First-principles data

Boltzmann equation in r2SCAN gives SrTiTeO6 (P312) a share of the lattice thermal conductivity that is tunnelling between modes at 300 K by the Boltzmann equation in r2SCAN of 3.08 %, a ratio of the best direction's lattice thermal conductivity to the worst's at 300 K by the Boltzmann equation in r2SCAN of 1.71, a lattice thermal conductivity in its worst direction at 300 K by the Boltzmann equation in r2SCAN of 4.05 W/(m K), a mean width of the phonons, as a share of their frequency, at 300 K by the Boltzmann equation in r2SCAN of 1.76 % and a mean lattice thermal conductivity in r2SCAN at 300 K of 6 W/(m K). Boltzmann equation in r2SCAN predicts that Y2O4 (C2/m) has a share of the lattice thermal conductivity that is tunnelling between modes at 300 K by the Boltzmann equation in r2SCAN of 1.12 %, a ratio of the lattice thermal conductivity in r2SCAN at 300 K in the best direction to that in the worst of 1.21, a lattice thermal conductivity in r2SCAN at 300 K in the worst direction of 15.47 W/(m K), a mean width of the phonons, as a share of their frequency, in r2SCAN at 300 K of 1.2 % and a mean lattice thermal conductivity at 300 K by the Boltzmann equation in r2SCAN of 17.48 W/(m K). Boltzmann equation in r2SCAN+rVV10 gives Cd5TeS4 (I-4m2) a share of the lattice thermal conductivity that is tunnelling between modes at 300 K by the Boltzmann equation in r2SCAN of 3.10 %, a ratio of the best direction's lattice thermal conductivity to the worst's at 300 K by the Boltzmann equation in r2SCAN of 1.62, a lattice thermal conductivity in its worst direction at 300 K by the Boltzmann equation in r2SCAN of 2.46 W/(m K), a mean width of the phonons, as a share of their frequency, in r2SCAN with dispersion forces at 300 K of 1.5 % and a mean lattice thermal conductivity at 300 K by the Boltzmann equation in r2SCAN of 3.48 W/(m K). Boltzmann equation in r2SCAN gives Cu2CdSiSe4 (Pmn21) a share of the lattice thermal conductivity that is tunnelling between modes at 300 K by the Boltzmann equation in r2SCAN of 4.00 %, a ratio of the best direction's lattice thermal conductivity to the worst's at 300 K by the Boltzmann equation in r2SCAN of 1.47, a lattice thermal conductivity in its worst direction at 300 K by the Boltzmann equation in r2SCAN of 2.21 W/(m K), a mean width of the phonons, as a share of their frequency, at 300 K by the Boltzmann equation in r2SCAN of 3.40 % and a mean lattice thermal conductivity in r2SCAN at 300 K of 2.86 W/(m K). Boltzmann equation in r2SCAN predicts that AgDyO2 (R-3m) has a share of the lattice thermal conductivity that is tunnelling between modes at 300 K by the Boltzmann equation in r2SCAN of 0.83 %, a ratio of the lattice thermal conductivity in r2SCAN at 300 K in the best direction to that in the worst of 1.15, a lattice thermal conductivity in r2SCAN at 300 K in the worst direction of 11.39 W/(m K), a mean width of the phonons, as a share of their frequency, in r2SCAN at 300 K of 2.0 % and a mean lattice thermal conductivity at 300 K by the Boltzmann equation in r2SCAN of 11.95 W/(m K). Boltzmann equation in r2SCAN predicts that thiospinel Co2ZnS4 has a share of the lattice thermal conductivity that is tunnelling between modes at 300 K by the Boltzmann equation in r2SCAN of 1.27 %, a ratio of the best direction's lattice thermal conductivity to the worst's at 300 K by the Boltzmann equation in r2SCAN of 1.00, a lattice thermal conductivity in r2SCAN at 300 K in the worst direction of 27.5 W/(m K), a mean width of the phonons, as a share of their frequency, at 300 K by the Boltzmann equation in r2SCAN of 0.47 % and a mean lattice thermal conductivity at 300 K by the Boltzmann equation in r2SCAN of 27.50 W/(m K). Boltzmann equation in r2SCAN gives RhAs2 (P2_1/c) a share of the lattice thermal conductivity that is tunnelling between modes at 300 K by the Boltzmann equation in r2SCAN of 0.34 %, a ratio of the lattice thermal conductivity in r2SCAN at 300 K in the best direction to that in the worst of 1.21, a lattice thermal conductivity in r2SCAN at 300 K in the worst direction of 25.18 W/(m K), a mean width of the phonons, as a share of their frequency, in r2SCAN at 300 K of 0.2 % and a mean lattice thermal conductivity at 300 K by the Boltzmann equation in r2SCAN of 28.54 W/(m K). Boltzmann equation in r2SCAN predicts that AlGeO3 (P-31m) has a share of the lattice thermal conductivity that is tunnelling between modes at 300 K by the Boltzmann equation in r2SCAN of 1.26 %, a ratio of the best direction's lattice thermal conductivity to the worst's at 300 K by the Boltzmann equation in r2SCAN of 1.53, a lattice thermal conductivity in its worst direction at 300 K by the Boltzmann equation in r2SCAN of 33.17 W/(m K), a mean width of the phonons, as a share of their frequency, in r2SCAN at 300 K of 0.6 % and a mean lattice thermal conductivity at 300 K by the Boltzmann equation in r2SCAN of 44.82 W/(m K). Boltzmann equation in r2SCAN predicts that orthorhombic MgGeN2 (Pna21) has a share of the lattice thermal conductivity that is tunnelling between modes at 300 K by the Boltzmann equation in r2SCAN of 0.40 %, a ratio of the best direction's lattice thermal conductivity to the worst's at 300 K by the Boltzmann equation in r2SCAN of 1.08, a lattice thermal conductivity in its worst direction at 300 K by the Boltzmann equation in r2SCAN of 62.58 W/(m K), a mean width of the phonons, as a share of their frequency, in r2SCAN at 300 K of 0.4 % and a mean lattice thermal conductivity in r2SCAN at 300 K of 65.4 W/(m K). Boltzmann equation in r2SCAN gives GaO (Imm2) a share of the lattice thermal conductivity that is tunnelling between modes at 300 K by the Boltzmann equation in r2SCAN of 0.20 %, a ratio of the best direction's lattice thermal conductivity to the worst's at 300 K by the Boltzmann equation in r2SCAN of 1.89, a lattice thermal conductivity in its worst direction at 300 K by the Boltzmann equation in r2SCAN of 22.82 W/(m K), a mean width of the phonons, as a share of their frequency, at 300 K by the Boltzmann equation in r2SCAN of 0.77 % and a mean lattice thermal conductivity in r2SCAN at 300 K of 32.7 W/(m K). Boltzmann equation in r2SCAN+rVV10 gives Pt2Y7Se2 (Imm2) a share of the lattice thermal conductivity that is tunnelling between modes at 300 K by the Boltzmann equation in r2SCAN of 10.90 % and a mean width of the phonons, as a share of their frequency, at 300 K by the Boltzmann equation in r2SCAN of 1.81 %. Boltzmann equation in r2SCAN predicts that AgMgInSe3 (Cm) has a share of the lattice thermal conductivity that is tunnelling between modes at 300 K by the Boltzmann equation in r2SCAN of 5.25 %, a ratio of the best direction's lattice thermal conductivity to the worst's at 300 K by the Boltzmann equation in r2SCAN of 1.44, a lattice thermal conductivity in its worst direction at 300 K by the Boltzmann equation in r2SCAN of 1.25 W/(m K), a mean width of the phonons, as a share of their frequency, at 300 K by the Boltzmann equation in r2SCAN of 4.01 % and a mean lattice thermal conductivity in r2SCAN at 300 K of 1.5 W/(m K). Boltzmann equation in r2SCAN predicts that BeZnGe2N4 (I-4) has a share of the lattice thermal conductivity that is tunnelling between modes at 300 K by the Boltzmann equation in r2SCAN of 0.20 %, a ratio of the best direction's lattice thermal conductivity to the worst's at 300 K by the Boltzmann equation in r2SCAN of 1.22, a lattice thermal conductivity in its worst direction at 300 K by the Boltzmann equation in r2SCAN of 47.41 W/(m K), a mean width of the phonons, as a share of their frequency, at 300 K by the Boltzmann equation in r2SCAN of 0.34 % and a mean lattice thermal conductivity at 300 K by the Boltzmann equation in r2SCAN of 50.85 W/(m K). Boltzmann equation in r2SCAN gives SrLaTa2O3N3 (P1) a share of the lattice thermal conductivity that is tunnelling between modes at 300 K by the Boltzmann equation in r2SCAN of 26.44 %, a ratio of the best direction's lattice thermal conductivity to the worst's at 300 K by the Boltzmann equation in r2SCAN of 1.21, a lattice thermal conductivity in r2SCAN at 300 K in the worst direction of 2.35 W/(m K), a mean width of the phonons, as a share of their frequency, at 300 K by the Boltzmann equation in r2SCAN of 2.88 % and a mean lattice thermal conductivity at 300 K by the Boltzmann equation in r2SCAN of 2.63 W/(m K). Boltzmann equation in r2SCAN+rVV10 predicts that GaSc2P (Cmcm) has a share of the lattice thermal conductivity that is tunnelling between modes at 300 K by the Boltzmann equation in r2SCAN of 1.19 % and a mean width of the phonons, as a share of their frequency, at 300 K by the Boltzmann equation in r2SCAN of 0.66 %. Boltzmann equation in r2SCAN gives Sc2SeS2 (Immm) a share of the lattice thermal conductivity that is tunnelling between modes at 300 K by the Boltzmann equation in r2SCAN of 1.46 %, a ratio of the best direction's lattice thermal conductivity to the worst's at 300 K by the Boltzmann equation in r2SCAN of 1.73, a lattice thermal conductivity in its worst direction at 300 K by the Boltzmann equation in r2SCAN of 7.43 W/(m K), a mean width of the phonons, as a share of their frequency, in r2SCAN at 300 K of 1.4 % and a mean lattice thermal conductivity at 300 K by the Boltzmann equation in r2SCAN of 9.99 W/(m K). Boltzmann equation in r2SCAN gives GaZn2AgSe4 (I-42m) a share of the lattice thermal conductivity that is tunnelling between modes at 300 K by the Boltzmann equation in r2SCAN of 3.87 %, a ratio of the best direction's lattice thermal conductivity to the worst's at 300 K by the Boltzmann equation in r2SCAN of 1.06, a lattice thermal conductivity in its worst direction at 300 K by the Boltzmann equation in r2SCAN of 3.01 W/(m K), a mean width of the phonons, as a share of their frequency, at 300 K by the Boltzmann equation in r2SCAN of 2.14 % and a mean lattice thermal conductivity in r2SCAN at 300 K of 3.14 W/(m K). Boltzmann equation in r2SCAN gives GaY3O6 (Cmc2_1) a share of the lattice thermal conductivity that is tunnelling between modes at 300 K by the Boltzmann equation in r2SCAN of 7.74 %, a ratio of the lattice thermal conductivity in r2SCAN at 300 K in the best direction to that in the worst of 1.66, a lattice thermal conductivity in r2SCAN at 300 K in the worst direction of 4.37 W/(m K), a mean width of the phonons, as a share of their frequency, in r2SCAN at 300 K of 1.8 % and a mean lattice thermal conductivity at 300 K by the Boltzmann equation in r2SCAN of 5.73 W/(m K). Boltzmann equation in r2SCAN predicts that NaP (P212121) has a share of the lattice thermal conductivity that is tunnelling between modes at 300 K by the Boltzmann equation in r2SCAN of 27.18 %, a ratio of the best direction's lattice thermal conductivity to the worst's at 300 K by the Boltzmann equation in r2SCAN of 1.55, a lattice thermal conductivity in its worst direction at 300 K by the Boltzmann equation in r2SCAN of 0.87 W/(m K), a mean width of the phonons, as a share of their frequency, at 300 K by the Boltzmann equation in r2SCAN of 4.65 % and a mean lattice thermal conductivity at 300 K by the Boltzmann equation in r2SCAN of 1.04 W/(m K). Boltzmann equation in r2SCAN gives HgMgO2 (R-3m) a share of the lattice thermal conductivity that is tunnelling between modes at 300 K by the Boltzmann equation in r2SCAN of 0.98 %, a ratio of the best direction's lattice thermal conductivity to the worst's at 300 K by the Boltzmann equation in r2SCAN of 1.60, a lattice thermal conductivity in its worst direction at 300 K by the Boltzmann equation in r2SCAN of 18.18 W/(m K), a mean width of the phonons, as a share of their frequency, at 300 K by the Boltzmann equation in r2SCAN of 2.01 % and a mean lattice thermal conductivity in r2SCAN at 300 K of 21.82 W/(m K). Boltzmann equation in r2SCAN predicts that tetragonal AgTmTe2 has a share of the lattice thermal conductivity that is tunnelling between modes at 300 K by the Boltzmann equation in r2SCAN of 13.93 %, a ratio of the best direction's lattice thermal conductivity to the worst's at 300 K by the Boltzmann equation in r2SCAN of 1.01, a lattice thermal conductivity in r2SCAN at 300 K in the worst direction of 1.11 W/(m K), a mean width of the phonons, as a share of their frequency, at 300 K by the Boltzmann equation in r2SCAN of 5.47 % and a mean lattice thermal conductivity at 300 K by the Boltzmann equation in r2SCAN of 1.12 W/(m K). Boltzmann equation in r2SCAN+rVV10 predicts that Zn3MgSe4 (I-42m) has a share of the lattice thermal conductivity that is tunnelling between modes at 300 K by the Boltzmann equation in r2SCAN of 1.02 %, a ratio of the best direction's lattice thermal conductivity to the worst's at 300 K by the Boltzmann equation in r2SCAN of 1.01, a lattice thermal conductivity in its worst direction at 300 K by the Boltzmann equation in r2SCAN of 13.00 W/(m K), a mean width of the phonons, as a share of their frequency, at 300 K by the Boltzmann equation in r2SCAN of 0.92 % and a mean lattice thermal conductivity at 300 K by the Boltzmann equation in r2SCAN of 13.06 W/(m K). Boltzmann equation in r2SCAN gives BiGdTe (P4/nmm) a share of the lattice thermal conductivity that is tunnelling between modes at 300 K by the Boltzmann equation in r2SCAN of 3.10 % and a mean width of the phonons, as a share of their frequency, at 300 K by the Boltzmann equation in r2SCAN of 1.39 %. Boltzmann equation in r2SCAN predicts that Mg2SrN2 (P-3m1) has a share of the lattice thermal conductivity that is tunnelling between modes at 300 K by the Boltzmann equation in r2SCAN of 1.79 %, a ratio of the best direction's lattice thermal conductivity to the worst's at 300 K by the Boltzmann equation in r2SCAN of 1.51, a lattice thermal conductivity in its worst direction at 300 K by the Boltzmann equation in r2SCAN of 7.98 W/(m K), a mean width of the phonons, as a share of their frequency, at 300 K by the Boltzmann equation in r2SCAN of 1.64 %, a mean lattice thermal conductivity at 300 K by the Boltzmann equation in r2SCAN of 10.71 W/(m K) and a mean lattice thermal conductivity in r2SCAN at 300 K in grains of 50 nm of 5.6 W/(m K). Boltzmann equation in r2SCAN gives CdBaSbF (P4/nmm) a share of the lattice thermal conductivity that is tunnelling between modes at 300 K by the Boltzmann equation in r2SCAN of 4.58 %, a ratio of the best direction's lattice thermal conductivity to the worst's at 300 K by the Boltzmann equation in r2SCAN of 1.62, a lattice thermal conductivity in its worst direction at 300 K by the Boltzmann equation in r2SCAN of 1.52 W/(m K), a mean width of the phonons, as a share of their frequency, at 300 K by the Boltzmann equation in r2SCAN of 3.32 % and a mean lattice thermal conductivity in r2SCAN at 300 K of 2.1 W/(m K). Boltzmann equation in r2SCAN predicts that CaTiGeO5 (C2/c) has a share of the lattice thermal conductivity that is tunnelling between modes at 300 K by the Boltzmann equation in r2SCAN of 35.53 %, a ratio of the best direction's lattice thermal conductivity to the worst's at 300 K by the Boltzmann equation in r2SCAN of 1.37, a lattice thermal conductivity in r2SCAN at 300 K in the worst direction of 2.19 W/(m K), a mean width of the phonons, as a share of their frequency, at 300 K by the Boltzmann equation in r2SCAN of 6.13 % and a mean lattice thermal conductivity at 300 K by the Boltzmann equation in r2SCAN of 2.66 W/(m K). Boltzmann equation in r2SCAN+rVV10 gives AlHg2CuTe4 (Pmn2_1) a share of the lattice thermal conductivity that is tunnelling between modes at 300 K by the Boltzmann equation in r2SCAN of 8.00 %, a ratio of the best direction's lattice thermal conductivity to the worst's at 300 K by the Boltzmann equation in r2SCAN of 1.66, a lattice thermal conductivity in its worst direction at 300 K by the Boltzmann equation in r2SCAN of 0.83 W/(m K), a mean width of the phonons, as a share of their frequency, at 300 K by the Boltzmann equation in r2SCAN of 4.40 % and a mean lattice thermal conductivity in r2SCAN with dispersion forces at 300 K of 1.07 W/(m K). Boltzmann equation in r2SCAN predicts that KLaTe2 (R-3m) has a share of the lattice thermal conductivity that is tunnelling between modes at 300 K by the Boltzmann equation in r2SCAN of 2.63 %, a ratio of the best direction's lattice thermal conductivity to the worst's at 300 K by the Boltzmann equation in r2SCAN of 2.27, a lattice thermal conductivity in its worst direction at 300 K by the Boltzmann equation in r2SCAN of 1.42 W/(m K), a mean width of the phonons, as a share of their frequency, in r2SCAN at 300 K of 1.5 % and a mean lattice thermal conductivity in r2SCAN at 300 K of 2.62 W/(m K). In the lab, TiMgO3 (R-3) shows a thermal conductivity of 7.53 W/(m K) (commercial dielectric ceramic grade). Boltzmann equation in r2SCAN+rVV10 gives ilmenite-type TiMgO3 a share of the lattice thermal conductivity that is tunnelling between modes at 300 K by the Boltzmann equation in r2SCAN of 4.20 %, a ratio of the best direction's lattice thermal conductivity to the worst's at 300 K by the Boltzmann equation in r2SCAN of 1.09, a lattice thermal conductivity in its worst direction at 300 K by the Boltzmann equation in r2SCAN of 12.32 W/(m K), a mean width of the phonons, as a share of their frequency, at 300 K by the Boltzmann equation in r2SCAN of 1.64 %, a mean lattice thermal conductivity at 300 K by the Boltzmann equation in r2SCAN of 13.02 W/(m K) and a mean lattice thermal conductivity in r2SCAN with dispersion forces at 300 K in grains of 20 nm of 5.07 W/(m K). Boltzmann equation in r2SCAN+rVV10 predicts that Mo2O3 (R-3c) has a share of the lattice thermal conductivity that is tunnelling between modes at 300 K by the Boltzmann equation in r2SCAN of 0.47 % and a mean width of the phonons, as a share of their frequency, at 300 K by the Boltzmann equation in r2SCAN of 0.45 %. Boltzmann equation in r2SCAN predicts that SnCdCu2Se2S2 (C2) has a share of the lattice thermal conductivity that is tunnelling between modes at 300 K by the Boltzmann equation in r2SCAN of 2.15 %, a ratio of the best direction's lattice thermal conductivity to the worst's at 300 K by the Boltzmann equation in r2SCAN of 1.16, a lattice thermal conductivity in its worst direction at 300 K by the Boltzmann equation in r2SCAN of 3.96 W/(m K), a mean width of the phonons, as a share of their frequency, at 300 K by the Boltzmann equation in r2SCAN of 3.58 % and a mean lattice thermal conductivity in r2SCAN at 300 K of 4.26 W/(m K). Boltzmann equation in r2SCAN gives GaMg2PN4 (Pmn2_1) a share of the lattice thermal conductivity that is tunnelling between modes at 300 K by the Boltzmann equation in r2SCAN of 0.49 %, a ratio of the best direction's lattice thermal conductivity to the worst's at 300 K by the Boltzmann equation in r2SCAN of 1.52, a lattice thermal conductivity in its worst direction at 300 K by the Boltzmann equation in r2SCAN of 33.07 W/(m K), a mean width of the phonons, as a share of their frequency, at 300 K by the Boltzmann equation in r2SCAN of 0.56 % and a mean lattice thermal conductivity in r2SCAN at 300 K of 43.4 W/(m K).